## the gas-phase protolysis Ir(Me-amd)(CO)2 + CH3OH → Ir(CH3O)(CO)2 + HMe-amd, HMe-amd: N,N'-dimethylacetamidine, Me-amd: N,N'-dimethylacetamidinate
collision-limit rate theory on PBE0-D3(BJ)//ωB97X-D3(BJ) results
remark: the same calculation in ωB97M-V missed its lab check on rates; no saddle was found, and the real rate may be far lower
decadic logarithm of an upper limit on the reaction rate constant in cm³ per molecule per second at 100 °C in the high-pressure limit: -25.7
decadic logarithm of an upper limit on the reaction rate constant in cm³ per molecule per second at 200 °C in the high-pressure limit: -21.9
decadic logarithm of an upper limit on the reaction rate constant in cm³ per molecule per second at 300 °C in the high-pressure limit: -19.3
decadic logarithm of an upper limit on the reaction rate constant in cm³ per molecule per second at 400 °C in the high-pressure limit: -17.5

## reaction of ScCl$_3$ with HBr to form ScBrCl$_2$ and HCl in the gas phase
collision-limit rate theory on CCSD(T)//ωB97X-D3(BJ) results
remark: the same calculation in ωB97M-V missed its lab check on rates; no saddle was found, and the real rate may be far lower
decadic logarithm of an upper limit on the reaction rate constant in cm³ per molecule per second at 100 °C in the high-pressure limit: -9.6
decadic logarithm of an upper limit on the reaction rate constant in cm³ per molecule per second at 200 °C in the high-pressure limit: -9.5
decadic logarithm of an upper limit on the reaction rate constant in cm³ per molecule per second at 300 °C in the high-pressure limit: -9.5
decadic logarithm of an upper limit on the reaction rate constant in cm³ per molecule per second at 400 °C in the high-pressure limit: -9.5

## the gas-phase ligand exchange WH3Cl2 + BH3 → WH4Cl + BH2Cl
collision-limit rate theory on CCSD(T)//ωB97X-D3(BJ) results
remark: not checked against measurements; no saddle was found, and the real rate may be far lower; the pair may be trapped as a complex; strong spin-orbit coupling is left out
decadic logarithm of an upper limit on the reaction rate constant in cm³ per molecule per second at 100 °C in the high-pressure limit: -16.4
decadic logarithm of an upper limit on the reaction rate constant in cm³ per molecule per second at 200 °C in the high-pressure limit: -14.7
decadic logarithm of an upper limit on the reaction rate constant in cm³ per molecule per second at 300 °C in the high-pressure limit: -13.5
decadic logarithm of an upper limit on the reaction rate constant in cm³ per molecule per second at 400 °C in the high-pressure limit: -12.7

## ligand redistribution HfH$_2$I$_2$(g) + AlH$_3$(g) → HfH$_3$I(g) + AlH$_2$I(g)
collision-limit rate theory on ωB97M-V//ωB97X-D3(BJ) results
remark: not checked against measurements; no saddle was found, and the real rate may be far lower; the pair may be trapped as a complex
decadic logarithm of an upper limit on the reaction rate constant in cm³ per molecule per second at 100 °C in the high-pressure limit: -15.6
decadic logarithm of an upper limit on the reaction rate constant in cm³ per molecule per second at 200 °C in the high-pressure limit: -14.1
decadic logarithm of an upper limit on the reaction rate constant in cm³ per molecule per second at 300 °C in the high-pressure limit: -13.1
decadic logarithm of an upper limit on the reaction rate constant in cm³ per molecule per second at 400 °C in the high-pressure limit: -12.4

## the gas-phase ligand exchange HfF4 + GeH4 → HfHF3 + GeH3F
collision-limit rate theory on PW6B95-D3(BJ)//ωB97X-D3(BJ) results
remark: not checked against measurements; no saddle was found, and the real rate may be far lower
decadic logarithm of an upper limit on the reaction rate constant in cm³ per molecule per second at 100 °C in the high-pressure limit: -30.6
decadic logarithm of an upper limit on the reaction rate constant in cm³ per molecule per second at 200 °C in the high-pressure limit: -25.8
decadic logarithm of an upper limit on the reaction rate constant in cm³ per molecule per second at 300 °C in the high-pressure limit: -22.7
decadic logarithm of an upper limit on the reaction rate constant in cm³ per molecule per second at 400 °C in the high-pressure limit: -20.5

## the gas-phase protolysis WOF4 + CH3C(O)OH → WO(CH3C(O)O)F3 + HF
collision-limit rate theory on ωB97M-V//ωB97X-D3(BJ) results
remark: this method missed its lab check on rates; no saddle was found, and the real rate may be far lower; a second search found a slower path, over a saddle
decadic logarithm of an upper limit on the reaction rate constant in cm³ per molecule per second at 100 °C in the high-pressure limit: -10.9
decadic logarithm of an upper limit on the reaction rate constant in cm³ per molecule per second at 200 °C in the high-pressure limit: -10.8
decadic logarithm of an upper limit on the reaction rate constant in cm³ per molecule per second at 300 °C in the high-pressure limit: -10.8
decadic logarithm of an upper limit on the reaction rate constant in cm³ per molecule per second at 400 °C in the high-pressure limit: -10.7

## reaction of Ga(CH$_3$O)$_2$F with CH$_3$OH to form Ga(CH$_3$O)$_3$ and HF in the gas phase
collision-limit rate theory on CCSD(T)//ωB97X-D3(BJ) results
remark: the same calculation in ωB97M-V missed its lab check on rates; no saddle was found, and the real rate may be far lower
decadic logarithm of an upper limit on the reaction rate constant in cm³ per molecule per second at 100 °C in the high-pressure limit: -13.2
decadic logarithm of an upper limit on the reaction rate constant in cm³ per molecule per second at 200 °C in the high-pressure limit: -12.6
decadic logarithm of an upper limit on the reaction rate constant in cm³ per molecule per second at 300 °C in the high-pressure limit: -12.2
decadic logarithm of an upper limit on the reaction rate constant in cm³ per molecule per second at 400 °C in the high-pressure limit: -11.9

## gas-phase reaction AlH(C$_2$H$_5$)$_2$ + AlH$_3$ ⟶ 2 AlH$_2$(C$_2$H$_5$)
collision theory for hard spheres 5 Å across results
remark: not checked against measurements; no saddle was found, and the real rate may be far lower; the pair may be trapped as a complex
decadic logarithm of an upper limit on the reaction rate constant in cm³ per molecule per second at 100 °C in the high-pressure limit: -9.4
decadic logarithm of an upper limit on the reaction rate constant in cm³ per molecule per second at 200 °C in the high-pressure limit: -9.3
decadic logarithm of an upper limit on the reaction rate constant in cm³ per molecule per second at 300 °C in the high-pressure limit: -9.3
decadic logarithm of an upper limit on the reaction rate constant in cm³ per molecule per second at 400 °C in the high-pressure limit: -9.2

## ligand redistribution TiHI$_3$(g) + AlH$_3$(g) → TiH$_2$I$_2$(g) + AlH$_2$I(g)
collision-limit rate theory on CCSD(T)//ωB97X-D3(BJ) results
remark: not checked against measurements; no saddle was found, and the real rate may be far lower; the pair may be trapped as a complex
decadic logarithm of an upper limit on the reaction rate constant in cm³ per molecule per second at 100 °C in the high-pressure limit: -15.4
decadic logarithm of an upper limit on the reaction rate constant in cm³ per molecule per second at 200 °C in the high-pressure limit: -13.7
decadic logarithm of an upper limit on the reaction rate constant in cm³ per molecule per second at 300 °C in the high-pressure limit: -12.6
decadic logarithm of an upper limit on the reaction rate constant in cm³ per molecule per second at 400 °C in the high-pressure limit: -11.8

## gas-phase protolysis of the zirconium complex Zr(N(CH$_3$)$_2$)4 by HCOOH to give Zr(N(CH$_3$)$_2$)3(HCOO) + HN(CH$_3$)$_2$
collision theory for hard spheres 5 Å across results
remark: not checked against measurements; no saddle was found, and the real rate may be far lower
decadic logarithm of an upper limit on the reaction rate constant in cm³ per molecule per second at 100 °C in the high-pressure limit: -9.5
decadic logarithm of an upper limit on the reaction rate constant in cm³ per molecule per second at 200 °C in the high-pressure limit: -9.4
decadic logarithm of an upper limit on the reaction rate constant in cm³ per molecule per second at 300 °C in the high-pressure limit: -9.4
decadic logarithm of an upper limit on the reaction rate constant in cm³ per molecule per second at 400 °C in the high-pressure limit: -9.3

## gas-phase ligand exchange ScCp2Cl + Al(CH3)3 → Sc(CH3)CpCl + Al(CH3)2Cp
collision-limit rate theory on ωB97M-V//ωB97X-D3(BJ) results
remark: not checked against measurements; no saddle was found, and the real rate may be far lower
decadic logarithm of an upper limit on the reaction rate constant in cm³ per molecule per second at 100 °C in the high-pressure limit: -28.6
decadic logarithm of an upper limit on the reaction rate constant in cm³ per molecule per second at 200 °C in the high-pressure limit: -24.4
decadic logarithm of an upper limit on the reaction rate constant in cm³ per molecule per second at 300 °C in the high-pressure limit: -21.6
decadic logarithm of an upper limit on the reaction rate constant in cm³ per molecule per second at 400 °C in the high-pressure limit: -19.6

## gas-phase oxidative addition TaHCp2 + HBr → TaH2Cp2Br
collision theory for hard spheres 5 Å across results
remark: not checked against measurements; no saddle was found, and the real rate may be far lower; one step's saddle wasn't found in DFT; needs a change of spin, so may be far slower; may be far slower at low pressure
decadic logarithm of an upper limit on the high-pressure rate constant k$_∞$ (cm³ molecule⁻¹ s⁻¹) on the singlet potential energy surface at 100 °C: -9.6
decadic logarithm of an upper limit on the high-pressure rate constant k$_∞$ (cm³ molecule⁻¹ s⁻¹) on the singlet potential energy surface at 200 °C: -9.5
decadic logarithm of an upper limit on the high-pressure rate constant k$_∞$ (cm³ molecule⁻¹ s⁻¹) on the singlet potential energy surface at 300 °C: -9.5
decadic logarithm of an upper limit on the high-pressure rate constant k$_∞$ (cm³ molecule⁻¹ s⁻¹) on the singlet potential energy surface at 400 °C: -9.4